Simulation summary

With AM05, we obtain for Pt₃Bi₂Se₂ (space group I2₁3, no. 199) a density of states within about 0.4 eV of the Fermi energy of 0.260 states/eV per atom.
With DFT (PBEsol), we obtain for a neutral Cu-on-Pd antisite defect (next to 2 Cu, 8 Pd and 2 Zn) in Pd₆CuZn₂ (space group Fmmm, no. 69) (27-atom supercell) a density of states within about 0.4 eV of the Fermi energy of 0.562 states/eV per atom.
With r2SCAN+rVV10, we obtain for an Au dopant on a Pd site (site 1 of 3) in Ba₄Pd₃Cu (space group Pmm2, no. 25) (1 in every 12 substituted) a density of states within about 0.4 eV of the Fermi energy of 0.486 states/eV per atom.
With MS1, we obtain for a neutral vacant La site (20-fold site) in La₃Ag₂Al₇ (space group R3̄m, no. 166) (48-atom supercell) a density of states within about 0.4 eV of the Fermi energy of 0.420 states/eV per atom.
Calculations on Sc substituting for Ta in L12 TaIr3 (space group Pm-3m) (1 in 8) with DFT (r2SCAN) yield a density of states within about 0.4 eV of the Fermi energy of 0.415 states/eV per atom.
With DFT (r2SCAN), we obtain for a Pd dopant on a Mo site in gamma-molybdenum monocarbide (space group P6̄m2, no. 187) (1 in every 18 substituted) a density of states within about 0.4 eV of the Fermi energy of 0.274 states/eV per atom.
With AM05, we obtain for Sr₂CaPd₃Sb₄ (space group P4̄m2, no. 115) a density of states within about 0.4 eV of the Fermi energy of 0.431 states/eV per atom.
Calculations on Mg₇AgSi₄ (space group P1̄, no. 2) (closely spaced impurity pair) with hybrid DFT (HSE06) yield a density of states within about 0.4 eV of the Fermi energy of 0.222 states/eV per atom.
Calculations on In substituting for Sn in CaCuSn (space group Pnma) (1 in 8) with DFT (LDA) yield a density of states within about 0.4 eV of the Fermi energy of 0.440 states/eV per atom.
Calculations on a Pb dopant on a Si site in D88 Zr₅Si₃ (8.33% Pb-doped) with r2SCAN+SOC yield a density of states within about 0.4 eV of the Fermi energy of 0.502 states/eV per atom.
Calculations on a neutral Ag-on-Pt antisite defect (site 4 of 4) in Y₂Pt₉Ag (space group P4/mmm, no. 123) (24-atom supercell) with HSE12s yield a density of states within about 0.4 eV of the Fermi energy of 0.568 states/eV per atom.
Calculations on W substituting for Mo in Mo2AsP (space group P-6m2) (1 in 18) with r2SCAN+rVV10 yield a density of states within about 0.4 eV of the Fermi energy of 0.419 states/eV per atom.